vacant O site near the interface of SiO₂ on the (001) surface of Si₀.₇₅Ge₀.₂₅ strained to Si, 0.9 Å into the Si0.75Ge0.25 from interface 1, total charge 0, reaction: Si-Si + H2O → Si-OH + H-Si by HISS (remark: one path at one site in one model; the bonds that change differ from those named; the reactants have a lower arrangement; not checked against measurements) -> forward barrier 0.31 eV, reaction energy (final less initial state) -1.31 eV
near-interfacial regular Hf-O bond in model 2 of the amorphous HfO₂/SiO₂ stack, both layers being amorphous, 0.9 Å into the amorphous HfO2 from interface 1, total charge 0, reaction: among the atoms of Hf-O + H2, a step that breaks Hf-O and H-H and forms Hf-O, Hf-H, Hf-O and O-H by r²SCAN (remark: one path at one site in one model; a more direct path may be much lower; may include a change elsewhere in the stack; not checked against measurements) -> forward barrier 0.63 eV
near-interface Si dangling bond (back bonds: 2 Si, 1 O) in HfSiO₄ on Si(001), 0.6 Å into the Si from interface 2, the lower (001) face of Si against HfSiO4, total charge 0, reaction: Si-H → H in one of that atom's back bonds by HSE06 (remark: one path at one site in one model; this method missed its lab check) -> forward barrier 2.11 eV, reverse barrier 0.12 eV, reaction energy (final less initial state) 1.99 eV
Ge dangling bond bonded to two Si atoms and one Ge atom near the interface between SiO₂ and fully relaxed Si₀.₅Ge₀.₅(001), 1.4 Å into the Si0.5Ge0.5 from interface 1, total charge +1, reaction: Ge-H + H in a bond of the channel → bare Ge + H2 by HISS (remark: one path at one site in one model; the same calculation in HSE06 missed its lab check) -> forward barrier 0.92 eV, reverse barrier 0.93 eV, reaction energy (final less initial state) -0.01 eV
Ge dangling bond bonded to two Si atoms and one Ge atom near the interface between SiO₂ and fully relaxed Si₀.₂₅Ge₀.₇₅(001), 0.9 Å into the Si0.25Ge0.75 from interface 1, total charge 0, reaction: Ge• + HF → Ge-F + H by HSE06 (remark: one path at one site in one model; the released atom ends up bonded, not free; an end point may not be fully relaxed; not checked against measurements) -> forward barrier 1.33 eV
near-interface Si dangling bond backed by three Si, HfO₂ on Si(001), 0.7 Å into the Si from interface 2, the lower (001) face of Si against HfO2, total charge 0, reaction: Si-H + H′2 → Si-H′ + HH′ by r2SCAN+rVV10 (remark: one path at one site in one model; the same calculation in HSE06 missed its lab check) -> forward barrier 1.81 eV, reverse barrier 1.46 eV, reaction energy (final less initial state) 0.36 eV
near-interface Ge dangling bond (back bonds: 2 Ge, 1 O) in HfO₂ on Ge(001), 0.4 Å into the Ge from interface 2, the lower (001) face of Ge against HfO2, total charge 0, reaction: Ge• + H2O → Ge-OH + H by r²SCAN (remark: one path at one site in one model; the start was held apart, and is no minimum; the released atom ends up bonded, not free; may include a change elsewhere in the stack; more than one step, with one saddle converged; the path dips below its start; not checked against measurements) -> forward barrier 0.79 eV
•Si≡O3 defect near the SiO₂/Si(110) interface, 4.3 Å into the amorphous SiO2 from interface 2, total charge 0, reaction: Si-H + HF → Si-F + H2 by r²SCAN (remark: one path at one site in one model; the reactants have a lower arrangement; not checked against measurements) -> forward barrier 1.24 eV, reaction energy (final less initial state) -1.34 eV
O vacancy near the interface of SiO₂ on 4H-SiC, polar (0001)/(000-1) faces, 3.5 Å into the amorphous SiO2 from interface 1, the Si face, (0001), of 4H-SiC against SiO2, total charge 0, reaction: Si-Si + HF → Si-F + H-Si by r2SCAN+rVV10 (remark: one path at one site in one model; only one step of a longer route, starting from an intermediate; not checked against measurements) -> forward barrier 0.71 eV, reverse barrier 3.23 eV, reaction energy (final less initial state) -2.52 eV
a Ga dangling bond (backed by two As and one O) near the interface of Al2O3 on cation-terminated In0.5Ga0.5As(001), 0.5 Å into the In0.5Ga0.5As from interface 2, the lower cation-terminated (001) face of In0.5Ga0.5As against Al2O3, total charge 0, reaction: among the atoms of Ga-H + H′2, a step that breaks In-H and H-H and forms Ga-H, In-O and H-H by r2SCAN+rVV10 (remark: one path at one site in one model; a more direct path may be much lower; the reactants have a lower arrangement; not checked against measurements) -> forward barrier 0.24 eV
intact Ge–O bond near the interface between GeO₂ and Ge(001), 1.4 Å into the amorphous GeO2 from interface 1, total charge 0, reaction: among the atoms of Ge-O + H2O, a step that breaks Ge-O and O-H and forms Ge-O and O-H by HSE06 (remark: one path at one site in one model; a more direct path may be much lower; more than one step, with one saddle converged; not checked against measurements) -> forward barrier 0.70 eV, reverse barrier 0.39 eV
oxygen vacancy (V_O) close to the interface between amorphous La₂O₃ and amorphous SiO₂, 1.2 Å into the amorphous SiO2 from interface 1, total charge 0, reaction: Si-Si + a free H atom → Si• + H-Si, or a bridge of H by RPBE (remark: one path at one site in one model; may include a change elsewhere in the stack; the start is hardly a minimum; not checked against measurements) -> forward barrier 0.11 eV, reaction energy (final less initial state) -0.99 eV